Simulation summary

crystal & case & theory & remark & net reaction energy per atom removed [eV] \\
\hline
F-covered bixbyite Y$_{2}$O$_{3}$(111) with 3.1 F atoms per nm² & reaction Y* + 3 F* + 3 CH3OH(g) → Y vacancy + Y(OCH3)3(g) + 3 HF(g) at a top Y atom (originally bonded to 3 O and 3 F), A = 1.94 nm² per surface cell & r2SCAN+rVV10 & this method missed its lab check on which materials etch & 10.51 \\
(111) CdF$_{2}$ & reaction Cd* + 2 F* + 2 H2(g) → Cd vacancy + CdH2(g) + 2 HF(g) at a top Cd atom (originally bonded to 7 F), A = 1.50 nm² per surface cell & r2SCAN+rVV10 & this method missed its lab check on which materials etch & 5.25 \\